formula	space group	functional	cell volume per atom [Å³/atom]
LaAgGa2Al	I-4m2	r²SCAN+D3(BJ)	20.1
Ag3TaS2Te2	C2	DFT-r2SCAN	27.5